Calculated properties

1. hydroxylated (1̄11) face of monoclinic-phase HfO₂ bearing 2.3 terminal and 2.3 bridging OH groups per square nanometer, surface O atom (bonded to 3 Hf, and to Hf of the adsorbate; 1.3 Å below the adsorbate-free surface's top heavy atom) beside the adsorbed product of the step O-Hf(NEt2)3* + H2O → O-Hf(NEt2)2(OH)* + HNEt2 (earlier: Hf(NEt2)4 binds at O-H and loses NEt2 as HNEt2), surface concentration Γ = 0.76 nm⁻²: r²SCAN on r²SCAN+rVV10 geometries (remark: the product may have lower forms) Bader charge of O (ground state) -1.36 e, Bader charge of O (with the core hole, counting its charge) -0.83 e
2. bare alpha-Al₂O₃ (0001), surface O atom (bonded to 3 Al, and to Al of the adsorbate; 0.1 Å below the adsorbate-free surface's top heavy atom) beside intact adsorbed AlEt3, surface concentration Γ = 0.73 nm⁻²: r²SCAN on r²SCAN+rVV10 geometries (remark: at best metastable, as a reacted form is lower) Bader charge of O (ground state) -1.69 e, Bader charge of O (with the core hole, counting its charge) -0.98 e
3. α-cristobalite SiO2(101) with 2.4 OSiMe3 and 2.4 OH per nm², surface O atom (bonded to H and Si, and to Al of the adsorbate; 3.4 Å below the adsorbate-free surface's top heavy atom) beside intact adsorbed AlEt3, coverage 0.61 per nm²: r²SCAN on r²SCAN+rVV10 geometries (remark: one of several forms of this termination) Bader charge of O (ground state) -1.53 e, Bader charge of O (with the core hole, counting its charge) -1.06 e
4. indium gallium zinc oxide (InGaZnO₄) (P2/m), Al–Al defect pair (Al_Zn–Al_Ga), Ga and Zn ordered in rows, charge +1, atom: O with 2 Al at 1.80 to 1.83 Å and 1 Zn at 2.03 Å, 1.8 Å from the defect: r²SCAN Bader charge of O (ground state) -1.57 e, change in the Bader charge of O (from the perfect crystal) -0.27 e